Crystal; Space group; Method; Remark; Calculated band gap [eV]; lab value
monoclinic LaWBO6; P21, No. 4; HSE06 hybrid DFT; -; 5.49; -
monoclinic CsBSe3; P21/c, No. 14; HSE06 hybrid DFT; -; 2.68; -
orthorhombic ZnSnAsP; I212121, No. 24; HSE06 hybrid DFT; -; 1.20; -
tetragonal MgCdZn2O4; I-42m, No. 121; G0W0 with spin-orbit coupling; -; 2.89; -
monoclinic Zn15RhO16; Cm, No. 8; r²SCANh; -; 1.44; -
tetragonal ZrBe16Ge15As32; P-4, No. 81; r²SCANh; -; 1.29; -
tetragonal InS; I4/mmm, No. 139; evGW0; -; 0.76; InS (β, orthorhombic, Pnnm): band gap 2.07 eV (indirect)
trigonal PmTiSbO6; P312, No. 149; HSE06 hybrid DFT; 4f levels left out; 4.75; -
tetragonal Ga2SiTe; I-42d, No. 122; HSE06 hybrid DFT; -; 1.44; -
hexagonal ScGaO3; P63cm, No. 185; r2SCAN meta-GGA; -; 3.93; -
orthorhombic Mn2Pd6Cu; Immm, No. 71; r2SCAN meta-GGA; -; 0.00; -
monoclinic La2SbH3; C2/m, No. 12; HSEsol; -; 1.04; -
BaCaGdNbO6; P222; HSE06 hybrid DFT; -; 4.58; -
α-B2O3; P3121; DD-RSH-CAM; -; 11.37; band gap 9.0 eV (α, hexagonal)
orthorhombic Ti2Rh5Al; Pbam, No. 55; r2SCAN meta-GGA; -; 0.00; -
monoclinic SbTeSe3; P21/m, No. 11; HSE06 hybrid DFT; -; 0.00; -